First-principles data

- LuSc2N [R-3m]: rev-vdW-DF2 N(E) within ~0.2 eV of E<sub>F</sub> 1.153 states/eV per atom, average band velocity magnitude at E<sub>F</sub> 1.684 10⁵ m/s
- NiPtW [I4mm, #107]: r²SCAN+rVV10 N(E) within ~0.2 eV of E<sub>F</sub> 0.845 states/eV per atom, average band velocity magnitude at E<sub>F</sub> 3.833 10⁵ m/s, free-carrier plasma energy averaged over all directions 5.811 eV, Drude ħω_p (ab-plane component) 6.338 eV, intraband plasma energy for polarisation parallel to the c axis 4.581 eV, product of resistivity and electron mean free path, averaged over directions 7.258 10⁻¹⁶ Ω m²